Calculated properties

monoclinic SnSi3 [Cm, monoclinic], +3% (001) biaxial strain by HSE06 -> longest distance from Sn to its first shell of neighbours 2.630 Å, strain normal to the (001) plane -1.821 %
Ba3Y [P-6m2] by vdW-DF3-opt1 -> density of states within about 0.2 eV of the Fermi level 1.580 states/eV per atom
Sr3PbO4 [Amm2] by HSE06 -> theoretical band gap 2.67 eV
CdHg2S3 [Imm2] by r2SCAN -> hole mass (harmonic mean over directions) 0.124 m_e
monoclinic LaAlSeS [Pm, monoclinic], +1.6% (001) biaxial strain by LDA -> theoretical smallest direct gap 0.745 eV
hcp Al [P6_3/mmc, hexagonal] by WC -> density of states within about 0.4 eV of the Fermi level 0.417 states/eV per atom
tetragonal PtNiCu2 [I4/mmm, tetragonal] by r2SCAN -> resistivity from phonons at 300 K (in the basal plane) 5.833 μΩ cm, resistivity from phonons at 300 K (along c) 6.806 μΩ cm, electron-phonon coupling constant λ 0.216, electrons' mean free path at 300 K 13.92 nm
monoclinic Ca2FeCo3Si2P2 [C2, monoclinic], +2.4% (001) biaxial strain by LAK -> density of states within about 0.2 eV of the Fermi level 0.371 states/eV per atom